When the reaction N-H* + HfCp(NMe2)3 → N-Hf(C5H5)(NMe2)2* + HNMe2 (HfCp(NMe2)3 = (cyclopentadienyl)tris(dimethylamido)hafnium) at a full inhibitor layer of hexafluoroacetylacetone (enol) (bound by Hhfac + NH2* → C5HO2F6* + NH3; 1.7 per nm²) on amorphous Si3N4 with 4.3 NH2 and 4.3 NH per nm² (1.16 nm² cell, gas at 10 Pa) is calculated with transition-state theory on HSE06-D3(BJ)//r²SCAN+rVV10 (remark: not checked against measurements; an unconfirmed saddle; its edge-sharing tetrahedra may be unusually reactive; one patch of a glass that a learned potential made; the slab has a lower form; with estimated vibrations), the Arrhenius E_a of the reaction from the adsorbed state at 250 °C is 1.91 eV, the common logarithm of the forward reaction rate coefficient (per second, from the adsorbed state) at 250 °C is -7.4 and the log10 of the reaction probability per impingement at T = 250 °C is -24.3.

We ran DFT (PBEsol) on a rutile TiO2 supercell (16 formula units) containing 1 oxygen vacancy and 2 Al substituting for Ti (most energetically favorable configuration examined, (101) film epitaxially constrained to the RuO2 lattice, symmetry P1, ideal rutile parent-cell axes) (remark: not checked against measurements; the rutile cell can't hold a distortion that may lower it; for one orientation of the dopants; undoped rutile TiO2 comes out much too soft; includes local shifts around the defects) and found that its average polar displacement of Ti along a is 0.034 Å, its average polar displacement of Ti along b is 0.032 Å and its mean Ti polar displacement along the c axis is 0.015 Å.

We ran HSE06 on r²SCAN+rVV10 geometries on polar o-Hf0.5Zr0.5O2 with 6.25% of the cations replaced by Ti ((001) thin film, in-plane biaxial strain +2%, one Hf15Zr15Ti2O64 quasirandom supercell, homogeneous ferroelectric switching along the Pbcm path in which O²⁻ penetrates the cation planes) and found that its calculated E_g (at the transition state) is 4.43 eV.

When the reaction O-H* + SiMe3(NMe2) → O-SiMe3* + HNMe2 (SiMe3(NMe2) = (dimethylamino)trimethylsilane) on (0001) surface of wurtzite CoO bearing 5.7 bridging OH groups per square nanometre, representing cobalt native oxide (surface cell area 1.40 nm², p = 10 Pa) is calculated with transition-state theory on r²SCAN+rVV10 (remark: this method missed its lab check on sticking probabilities; a lower path may exist; the saddle may be that of another motion; with estimated vibrations), the Arrhenius E_a of the reaction from the adsorbed state at 250 °C is 0.88 eV, the lg(A/s⁻¹) for the forward reaction of the adsorbed reactant, T = 250 °C is 11.1, the common logarithm of the forward reaction rate coefficient (per second, from the adsorbed state) at 250 °C is 2.6, the log10(k_−1/s⁻¹) for the reverse step at 250 °C is -0.4 and the log10 of the reaction probability per impingement at T = 250 °C is -8.2.

We ran ωB97M-V//ωB97X-D3(BJ) on gaseous SeH(vinyl) (name: hydrido(vinyl)selenium) (remark: not checked against measurements; the ion is at best metastable) and found that its EA_adiab is -0.79 eV and its anion VDE is 1.19 eV.

When a supported Cu_5 cluster on surface-fluorinated α-Al2O3(0001) carrying 15.3 bridge-bonded F atoms/nm² (lowest-energy structure found, unreacted with the surface) is calculated with DFT (PBEsol) (remark: the same calculation in r2SCAN+rVV10 missed its lab check), the energy gain per atom on clustering of isolated adatoms (positive if clustering is favorable) is 1.93 eV, the ΔE for detaching one adatom to infinite separation on the surface is 2.49 eV, the formation energy per atom with respect to bulk metal is 2.12 eV, the energy released per atom on forming the adsorbed cluster from free gas-phase atoms (positive if exothermic) is 1.95 eV and the energy required to break up into separate 3- and 2-atom clusters on the surface is 2.80 eV.

When an isolated pair of neutral Cu and Sr atoms (lowest electronic state found, relative to the separate atoms) is calculated with scalar-relativistic ωB97M-V (remark: not checked against measurements), the interaction energy at a separation of 2 Å is 1.309 eV, the interaction energy at a separation of 2.2 Å is 0.033 eV and the interaction energy at a separation of 2.4 Å is -0.663 eV.

We ran scalar-relativistic r²SCAN on a pair of neutral C and Pt atoms in vacuum (zero of energy at infinitely separated atoms, lowest electronic state obtained) (remark: not checked against measurements) and found that its interaction energy at a separation of 0.2 Å is 7374.5 eV, its interaction energy at a separation of 0.25 Å is 4534.7 eV, its interaction energy at a separation of 0.3 Å is 2966.2 eV, its interaction energy at a separation of 0.35 Å is 1999.3 eV, its interaction energy at a separation of 0.4 Å is 1385.6 eV and its interaction energy at a separation of 0.45 Å is 988.6 eV.

When gaseous SiMe3(O2CH) is calculated with PBE0-D3(BJ), the distance from the central Si to the ligand C atom is 1.858 Å, the r_min(Si–O), centre to ligand is 1.715 Å, the longest Si-O bond length, centre to ligand is 2.983 Å, the IAO charge on the central Si is 1.37 e and the Bader charge of the central Si atom is 2.94 e.

When the reaction Mo(OH)* → Mo* + OH* on Mo/N-terminated β-Mo2N(001) is calculated with harmonic transition-state theory on optB88-vdW//rev-vdW-DF2 (remark: the same calculation in rev-vdW-DF2 missed its lab check on barriers), the log10(k_1/s⁻¹), forward step, T = 200 °C is 2.2, the log10(k_1/s⁻¹), forward step, T = 300 °C is 3.9, the log10(k_1/s⁻¹), forward step, T = 400 °C is 5.0 and the common logarithm of the rate constant of the back reaction in s⁻¹ per site, at 300 °C and unit coverages is 11.0.

We ran r²SCAN+rVV10 on polar orthorhombic (Pca21) HfO2 with Y on 12.5% of the cation sites, Ge on 6.25% of the cation sites and compensating vacancies on 3.12% of the O sites (stress-free, one quasi-random Hf26Y4Ge2O62 cell) and found that its effective coordination number of yttrium is 6.8, its mean Y bond length is 2.280 Å, its effective coordination number of hafnium is 6.4, its mean Hf bond length is 2.122 Å, its effective coordination number of germanium is 4.4 and its mean Ge bond length is 1.826 Å.

When the reaction H(g) → H(surface) on initially bare InP(110), after adsorbing 10.9 H per nm² (1.47 nm² cell) is calculated with HSE06//r²SCAN+rVV10 (remark: r2SCAN+rVV10 missed its lab check on metals; a rebuilt layer, which a real surface needn't reach), the average reaction energy from zero to this coverage is -2.35 eV.